DFT results

According to r2SCAN+rVV10, hexagonal PaHCl2 (P6_3/mmc, no. 194) has a volume per atom of 20.8 Å³ per atom. At the r²SCAN level, orthorhombic Ba-Pd-Al compound BaPdAl4 (Cmcm, no. 63) shows a volume per atom of 21.3 Å³ per atom.